First-principles data

r²SCAN run on rhombohedral LiBiO₃ (lithium bismuthate) (space group No. 161) finished: V/N = 12 A^3/atom
r²SCAN+rVV10 run on trigonal Br₂Ca₂MgO₂ (space group No. 156) finished: V/N = 20 A^3/atom